Calculations on interstitial As in rutile MgF2 (P4_2/mnm) with r2SCAN yield a d_min(As–F), q = +5 of 1.75 angstrom, a d_min(As–F), q = +3 of 1.84 angstrom, a d_min(As–F), q = +2 of 1.90 angstrom, a d_min(As–F), q = +1 of 1.97 angstrom, a d_min(As–F), q = 0 of 2.04 angstrom and a d_min(As–F), q = -1 of 1.92 angstrom.